First-principles data

| Formula | Space group | System | Functional | Remark | Result |
|---|---|---|---|---|---|
| initially clean monoclinic WO3(001) with 5.5 O per nm² each replaced by 2 Cl | - | 1.08 nm² supercell | HSE06//r2SCAN+rVV10 | a rebuilt layer, which a real surface needn't reach | Ev of the slab's upper half relative to E_vac -8.31 eV; lowest unoccupied eigenvalue of the upper half of the slab, aligned to the vacuum level -6.28 eV |
| aminated (001) surface of monoclinic HfO2 with 3.8 bridging NH2 and 3.8 bridging OH groups per nm² | - | O atom (in C7H5CoO2; bonded to C, and to Hf of the surface) of reacted CoCp(CO)2 (turned into C7H7CoNO2 (with NH2 from the slab, on Hf)), areal coverage of 0.95 per square nanometer | HSE06 ΔSCF on r2SCAN+rVV10 geometries | not checked against measurements; the surface is metastable, as it has a lower form; other products may be lower | core-level O 1s binding-energy shift (relative to O bonded to C in gaseous CoCp(CO)2) -2.04 eV |
| amorphous 1:2:1 indium-gallium-zinc oxide | - | O atom (bonded to 2 Ga and 2 Zn; 2.80 Å from the defect) at an O vacancy holding two H (charge 0; as two H on metals; the missing O was bonded to 2 Ga and 1 Zn; nearest metals Ga at 1.7 Å, Zn at 2.6 Å, Ga at 2.6 Å, Ga at 3.1 Å and Ga at 3.1 Å) | HSE06 on r2SCAN geometries | such values missed their lab check; a learned potential made the glass; includes a lasting rearrangement of the glass | ¹⁷O QCC (C_Q) 1.22 MHz |
| single Ir-for-Rh substitution 0.2 Å under the mixed Al–Rh termination of RhAl(110) | - | - | r2SCAN+rVV10 on rescaled rev-vdW-DF2 geometries | the same calculation in rev-vdW-DF2 missed its lab check on pure metals | reaction energy ΔE for host + Ir(s) → Ir-substituted host + Rh(s) 0.19 eV |
| the reaction Si2Cl6* → 2 SiCl3* on Si-terminated TaSi2(10-12) precovered with 15.7 F per nm² | - | 1.53 nm² cell | harmonic transition-state theory on rev-vdW-DF2 | this method missed its lab check on clean surfaces' barriers; the layer has a lower arrangement that the search missed; the barrier may be far too high, as the path may not begin at the reactant's lowest pose; the surface itself rearranges; counts from the reactant's rearranged layer; the top may be too high, as its layer is in a higher form than the reactant's; the search may have missed a lower arrangement of the layer; may include a further rebuilding of the surface; may be too fast, as any rise to the separated fragments isn't counted; further bonds break past the saddle | common logarithm of the reaction probability per surface collision from the gas phase at 300 °C, layer blocking not included -37.8 |
| InGaZnO4 (R3m) with W on 6.25% of the Ga sites (7.7×10²⁰ cm⁻³) | - | crystal with Ga and Zn in separate layers, periodic array of neutral dopants, at the undoped r2SCAN lattice, site symmetry 3m | r²SCAN | not checked against measurements; another form is close in energy, and other methods may prefer it | average distance from W to its nearest neighbors 1.984 Å; minimum nearest-neighbor bond length d_min of W 1.927 Å; length of the longest bond between tungsten and its nearest neighbours 2.084 Å; deviation of the tungsten position from the ideal site 0.00 Å; total moment μ_tot per dopant 2.02 μ_B; mean NN distance dNN of the replaced atom (undoped host) 1.932 Å |
| a bilayer of SnSSe (Se-Sn-S from the bottom) on SnSe2 sliding from AbC AcB to AbC BaC stacking | - | sites lettered from the bottom, anions in capitals, strained to a common lattice | optB86b-vdW | not checked against measurements; sensitive to the choice of valence shells | interlayer binding energy per unit area for the AbC AcB stacking 21.35 meV/Å^2; sliding barrier per cell (AbC AcB start) 26.44 meV per unit cell; ΔEb/A for sliding out of AbC AcB stacking 2.126 meV/Å^2; sliding barrier per cell (AbC BaC start) 19.35 meV per unit cell; maximum lateral shear stress between the layers, starting from AbC AcB stacking 461 MPa |
| amorphous In-Ga oxide (In:Ga = 1:5) | - | Ga atom (neighbours O at 1.88, 1.92, 1.93 and 1.94 Å; H at 1.69 Å; nearest metal Ga at 2.80 Å; 1.69 Å from the defect) at an O vacancy holding one H (charge +1; as H on metal; the missing O was bonded to 4 Ga; nearest metals Ga at 1.9 Å, Ga at 2.1 Å, Ga at 2.5 Å, Ga at 2.7 Å and Ga at 3.0 Å) | r2SCAN ΔSCF | not checked against measurements; a learned potential made the glass; the structure isn't a minimum in HSE06; includes a lasting rearrangement of the glass; without the cell's charged background, about 0.2 eV higher per unit of positive charge | EB(Ga 2p) − ⟨EB(Ga 2p, defect-free film)⟩ -0.09 eV |
| bare Ru(10-10) | - | recoil ejection of Ru from the surface, kick 50° from the outward normal at a random open azimuth to the Ru atom, which has 8 Ru-Ru bonds to the surface and is outermost, 0.92 nm² cell at 0 K, one trajectory after a recoil of 17.2 eV | r2SCAN molecular dynamics | - | potential energy change at 132.71 fs 6.96 eV; potential energy change at 177.47 fs 7.63 eV; potential energy change at 234.12 fs 7.71 eV |
| 8-cation-layer free-standing (100) slab of NaCl-type AlN (Fm-3m) | - | 2×2 lateral supercell (A = 32 Å²), top and bottom surfaces each carrying 2 HF | r2SCAN+rVV10 | the same calculation in HSE06 missed its lab check; it may have no barrier to the lower form; sensitive to the arrangement of H; only metastable; the k-mesh can miss a band edge | IP (bulk VBM, average of both sides) 7.85 eV |
| quartz (SiO2) | P3221, no. 154 | complex formed by substitutional sulfur on the oxygen site and an interstitial fluorine atom, charge 0, spin 1/2, about C1 symmetry, nucleus: O with 2 Si at 1.61 to 1.62 Å, 2.89 Å from the atom with the most spin | r2SCAN on HSE06 geometries | - | CQ(¹⁷O) -4.71 MHz; N↑ − N↓ in the atom's Voronoi cell 0.038 electrons |
| the reaction Sc(N(CH3)2)3* → Sc(N(CH3)2)2* + N(CH3)2* on Al/Sc-terminated Al3Sc(111) precovered with 15.3 Al per nm² | - | 2.03 nm² cell | RPBE//rev-vdW-DF2 | the surface itself rearranges; only an estimate, as no saddle converged | apparent activation barrier, referenced to the gas-phase reactant -1.53 eV; difference in gas-referenced transition-state energy between the covered and clean surfaces (covered − clean) -1.26 eV |
| the aqueous cleavage of the Si-O bond of Si(OH)3-OSi(OH)2F (a cluster model of SiO2) by F⁻ | - | 3 further explicit waters, etchant at 1 mol/L, associative path | ωB97M-V/SMD//B3LYP-D4 | this method missed its lab check | gas-phase electronic component of the free-energy barrier at 25 °C 77.4 kJ/mol; ΔΔG‡_solv (continuum model, 25 °C) -29.7 kJ/mol; ΔZPE term of the free-energy barrier ΔG‡ at 25 °C -1.2 kJ/mol; thermal enthalpy contribution to ΔG‡ at 25 °C -0.1 kJ/mol; entropy correction (-TΔS) to the Gibbs activation energy at 25 °C -0.2 kJ/mol |
| KTaO3 (perovskite) | - | (111) film at 0% biaxial strain, space group Pm-3m | r2SCAN+rVV10 | not checked against measurements | energy of the strained cell relative to the stress-free cell -0.3 meV per formula unit; average in-plane normal stress (positive in tension) 0.0 GPa |
| hydroxylated MgO(111) (13.1 bridging OH/nm²) | - | O atom (in C5H5MgO3; bonded to C and O; one of 2 alike) of the adsorbed product of the step O-Mg(C5H5)* + O3 → O-Mg(C5H5O3)* (earlier: MgCp2 binds at O-H and loses Cp as CpH), areal coverage of 1.09 per square nanometer | PBEsol ΔSCF on r2SCAN+rVV10 geometries | its lab check passed, but had no case like this; the product may have lower forms; less sure, as electrons probably drifted into a level that the hole pulls down | EB(O 1s) (adsorbate-free surface E_vac = 0, calibrated to one experimental line) 536.22 eV; O 1s binding energy shift relative to the substrate peak 3.86 eV |
| ordered In0.25Al0.75As | P-43m, no. 215 | substitutional zirconium on the indium site, ordered phase of the alloy | r2SCAN with HSE06 band edges | a further charge may be stable; this method missed its lab check | highest stable charge q 1 e; lowest stable charge state q 0.00 e |
| O interstitial near the amorphous HfO2/amorphous InGa3Zn2O8 interface | - | 1.0 Å into the amorphous InGa3Zn2O8 from interface 2, bonded to 1 Hf + 1 In + 2 O at charge +2, bonded to 2 Hf + 1 In at charge -2, Fermi level at the VBM of amorphous InGa3Zn2O8, against O2 molecules | HISS | one site in one model; the defect moves or rebonds away from this site; not converged with the cell's size; not checked against measurements | ΔEf, charge state -2 5.82 eV |
| Au-Al compound AuAl2 | Fm-3m, no. 225 | B_i diffusion, kick-out configuration with B in place of Au at the energy minimum, taken at the highest saddle for 3D migration, with 6 Al and 2 Au around B | r²SCAN | - | lower vibrational energy ħω of B perpendicular to the migration path (host atoms fixed) 36 meV; higher B vibrational frequency ħω normal to the jump path in a rigid host lattice 47 meV |
| amorphous In-Ga-Zn oxide (In:Ga:Zn = 3:1:2) | - | In atom (neighbours O at 2.02, 2.10, 2.18 and 2.49 Å; H at 1.70 Å; nearest metal In at 3.19 Å; 1.7 Å from the defect) at an O vacancy with one H 2.3 Å away (charge -1; as H on metal; the missing O was bonded to 3 In and 1 Ga; the metals nearest to the vacant site are Ga at 1.8 Å, In at 2.1 Å, In at 2.3 Å, In at 2.7 Å and Zn at 3.0 Å) | HSE06 on r2SCAN geometries | such values missed their lab check, which had only other elements; a learned potential made the glass; the structure isn't a minimum in HSE06; it may ionize in a larger cell; metals trap two of the electrons, and in HSE06 such forms are almost never as stable as charge +1; the sign means little, as η is near 1 | ¹¹⁵In quadrupolar coupling constant C_Q -373 MHz; ηQ 0.94 |
| interstitial hydrogen in amorphous InGaZnO4 quenched at 3 K/ps | - | structure 6, 168 atoms per cell | HSE06 (relaxed in HSE06) + transition-state theory with r2SCAN prefactors | a learned potential made the glass; the activation energy is too high, to judge by measurements | activation energy Ea for diffusion of the defect with charge +1 between 100 and 400 °C 1.31 eV; log D0 (base 10, D0 in cm²/s) from the Arrhenius relation D = D0 exp(-Ea/kT), q = +1, 100 to 400 °C -1.6 |
| c-Si | - | complex formed by a substitutional bismuth dopant and a substitutional platinum dopant, net spin moment: 1 μB for charge 0, 0 μB for charge -1, metastable defect configuration for charge -1 | HSE06 + one-dimensional multiphonon theory | the spin is unsure; from an extrapolated curve; other routes probably dominate; such values missed their lab check badly, and real capture can be far faster | direct non-radiative multiphonon capture cross-section for electrons at 300 K, defect initially in charge state 0 8.1e-17 cm²; direct non-radiative multiphonon capture cross-section for electrons at 150 K, defect initially in charge state 0 1.2e-17 cm²; direct non-radiative multiphonon capture cross-section for electrons at 450 K, defect initially in charge state 0 2.2e-16 cm²; nonradiative electron capture coefficient at 300 K, direct multiphonon emission, for a center initially in charge state 0 1.7e-09 cm³/s; activation energy of the electron capture cross-section near 300 K, charge state 0 0.07 eV |
| 4H-SiC | - | complex formed by substitutional aluminum on the silicon site and an interstitial oxygen atom, 4H polytype, charge +1, Cs symmetry, atom: the defect's O, with 1 C, 1 Si and 1 Al as neighbours | r²SCAN | - | on-site IFC along the stiffest principal axis (rest of the lattice fixed) 47.0 eV/Å²; middle eigenvalue of the on-site force-constant matrix with all other atoms held fixed 19.1 eV/Å²; on-site force constant along the softest direction (all other atoms fixed) 5.15 eV/Å² |
| P-doped 2H-MoS2 (P63/mmc) with 1.56% of S sites substituted (5.8×10²⁰ cm⁻³) | - | bulk layered host at its undoped r2SCAN+rVV10 lattice constants, regularly spaced neutral dopants, without spin-orbit effects | LAK on r2SCAN+rVV10 geometries | not checked against measurements | root-mean-square matrix element for hole scattering by dopants, multiplied by the cell volume, at wavevector transfer 0.57 Å⁻¹ and 0.48 eV from the band edge 110 eV Å³ |
| Si-site vacancy close to the SiO2/Si0.5Ge0.5(001) interface with relaxed Si0.5Ge0.5 | - | 1.8 Å into the Si0.5Ge0.5 from interface 2, at a site bonded to 1 Ge + 1 O + 2 Si | HISS | one site in one model; one charge is only metastable; the defect moves or rebonds away from this site; includes a wider rearrangement of the stack; the same calculation in HSE06 missed its lab check | +2/+1 trap level above the Si0.5Ge0.5 valence band edge -0.27 eV |
| clean (-111) face of ZrO2 in the monoclinic phase | - | Cl atom (bonded to Al, and to Zr of the surface) of intact adsorbed AlMe2Cl, areal coverage of 0.75 per square nanometer | HSE06 ΔSCF on r2SCAN+rVV10 geometries | not checked against measurements | core-level Cl 2p3/2 binding-energy shift relative to Cl bonded to Al in gaseous AlMe2Cl -1.24 eV |
| indium zinc oxide (amorphous, 2 In per 1 Zn) | - | O atom (bonded to 3 In and 1 Zn; 3.69 Å from the defect) at interstitial H (charge +1; as a hydroxyl; nearest metals In at 2.6 Å, In at 2.6 Å, In at 2.9 Å, In at 3.4 Å and In at 3.5 Å) | LAK on r2SCAN geometries | such values missed their lab check; a learned potential made the glass | ¹⁷O QCC (C_Q) -1.39 MHz |
| gaseous RuF5 | - | name: ruthenium pentafluoride | binary-encounter-Bethe (BEB) theory on Hartree-Fock orbitals with an ωB97M-V threshold | not checked against measurements; its ionization threshold is unsure | Maxwellian electron-impact ionization rate coefficient at Te = 2 eV 8.1e-18 m³/s; Maxwellian electron-impact ionization rate coefficient at Te = 3 eV 1.7e-16 m³/s; Maxwellian electron-impact ionization rate coefficient at Te = 5 eV 2.5e-15 m³/s; Maxwellian electron-impact ionization rate coefficient at Te = 10 eV 2.5e-14 m³/s |
| interstitial oxygen in amorphous indium gallium zinc oxide (In:Ga:Zn = 3:2:1) | - | site hosting a peroxide anion at net defect charge 0, cation–O distances 1.88 Å (Ga) and 2.26 Å (In) for one atom, 2.10 and 2.24 Å (both In) for the other, electron chemical potential at the CBM, ½O2 reference state | HSE06 | a learned potential made the glass; not checked against measurements, and a related check on crystals missed; one site in one model | ΔEf (charge 0) 0.78 eV; ΔEf (charge -2) -0.95 eV |
| elementary step CH3CH(CH3)OH* → CH3CH(CH2)OH* + H* on C6H6-covered Mo(110) with 1.7 preadsorbed C6H6 per nm² | - | supercell area of 1.75 nm² | RPBE//rev-vdW-DF2 | the reactant is unbound in this method, so this means little | activation energy (Ea) relative to the adsorbed reactant state 1.20 eV |
| defective BaTiO3 in the perovskite structure with 1 Ba vacancy and 1 Ti-site W per 8 f.u. | - | zero-stress geometry in R3m, lowest-energy atomic arrangement found, axes chosen so that apc ≤ bpc ≤ cpc | r2SCAN+rVV10 | not checked against measurements | cell parameter a 3.992 Å; unit cell parameter b 3.992 Å; lattice constant c 3.992 Å; Vf.u. 63.63 Å³; mean octahedron–anion–octahedron bond angle 172.8 °; max(abs(α − 90°), abs(β − 90°), abs(γ − 90°)) 0.1 ° |
| 1.4×10²¹ cm⁻³ Si-doped GaAlAs2 (P-4m2 host, Ga-site dopant fraction 12.5%) | - | ordered alloy phase, periodic dopants in the neutral charge state, undoped r2SCAN lattice vectors, spin-orbit effects omitted | TASK on r2SCAN geometries | the same calculation in HSE06 missed its lab check; the sampled k-points may miss some valleys | electron optical effective mass (undoped host, same electron concentration, jellium background) 0.377 mₑ; unscreened plasma energy ħω_p of the undoped host at the same electron density in jellium 2.24 eV |
| rutile SnO2 | - | interstitial lithium atom, charge state +1, free-carrier scattering neglected, directionally averaged | HSE06 (partly with r2SCAN force constants) + T-matrix and Boltzmann transport | the same calculation in r2SCAN missed its lab check on dopants that give free carriers; the defect's scattering is probably a little low | lattice thermal conductivity (LTC) with 1 × 10^17 defects/cm^3 at T = 300 K 47.7 W/(m K); phononic thermal conductivity at 300 K with 1 × 10¹⁸ defects per cubic centimeter 47.6 W/(m K); lattice heat conductivity for 1 × 10¹⁹ defects per cubic centimeter at 300 K 46.8 W/(m K); phononic thermal conductivity at 300 K with 1 × 10²⁰ defects per cubic centimeter 40.6 W/(m K); phonon thermal conductivity at 300 K and a defect density of 1 × 10²¹ cm⁻³ 23.9 W/(m K) |